First-principles data

nickel titanate (No. 1) / r²SCAN+U / stiffness matrix element C11: 340 GPa / stiffness matrix element C12: 135 GPa / stiffness matrix element C13: 156 GPa / stiffness matrix element C22: 291 GPa / stiffness matrix element C23: 128 GPa / stiffness matrix element C33: 348 GPa
Ti3Fe4Si4 (titanium iron silicide) (No. 71) / r2SCAN / stiffness matrix element C11: 209 GPa / stiffness matrix element C12: 120 GPa / stiffness matrix element C13: 117 GPa / stiffness matrix element C22: 258 GPa / stiffness matrix element C23: 69.6 GPa / stiffness matrix element C33: 290 GPa